compound	case	method	remark	result
O-site vacancy in a low-density amorphous InGaZnO4 model (5.24 g/cm³)	sample #1 (168 atoms), Fermi level at the CBM, relative to ½O2	HSE06 (relaxed in HSE06)	a learned potential made the glass; not checked against measurements	min. E_f over sites (charge state +2) 2.82 eV; min. E_f over sites (charge state 0) 2.39 eV
oxygen vacancy in amorphous In–Ga–Zn–O (In:Ga:Zn = 1:2:1)	sample #3 (171 atoms), Fermi level at the CBM, relative to ½O2	r²SCAN	a learned potential made the glass; not checked against measurements	min. E_f over sites (charge state 0) 2.75 eV
H interstitial in amorphous Ga-Zn-O (Ga:Zn = 1:2)	mean over samples, EF = E_CBM, vs. ½H2	HSE	a learned potential made the glass; not checked against measurements	min. E_f over sites (charge state +1) -0.73 eV; E_form at the most stable site (q = -1, hydride only for q = -1) 0.10 eV
hydrogen interstitial defect in amorphous In-Ga-Zn oxide of metal composition In:Ga:Zn = 1:3:6	sample #7 (154 atoms), Fermi level at the CBM, relative to ½H2	r²SCAN	a learned potential made the glass; not checked against measurements; includes a lasting rearrangement of the glass	energy of formation at the most favourable site as a hydroxyl group with two neighbouring trapped electrons (charge -1) 0.13 eV
interstitial H in amorphous In-Ga-Zn oxide (In:Ga:Zn = 2:1:1)	171-atom sample no. 6, Fermi level at the conduction band minimum, against ½H2	HISS	a learned potential made the glass; not checked against measurements	min. E_f over sites (charge state +1) -0.85 eV; E_form at the most stable site (q = -1, hydride only for q = -1) 0.86 eV; energy of formation at the most favourable site as a hydroxyl group with two neighbouring trapped electrons (charge -1) 0.73 eV
hydrogen interstitial defect in amorphous In-Ga-Zn oxide of metal composition In:Ga:Zn = 5:1:6	sample #6 (162 atoms), Fermi level at the CBM, relative to ½H2	HISS	a learned potential made the glass; not checked against measurements	min. E_f over sites (charge state +1) -0.59 eV; E_form at the most stable site (q = -1, hydride only for q = -1) 0.41 eV
oxygen vacancy in amorphous indium–zinc oxide (In:Zn atomic ratio 2:1)	sample #6 (168 atoms), Fermi level at the CBM, relative to ½O2	r²SCAN	a learned potential made the glass; not checked against measurements	min. E_f over sites (charge state +2) 1.50 eV